Task: estimate the r2SCAN+D3(BJ)-ATM result for Sc$_2$AsS(11$\bar{2}$0) [R$\bar{3}$m, No. 166] (film 3.7 angstroms in thickness).
Answer: surface energy 1.31 J/m²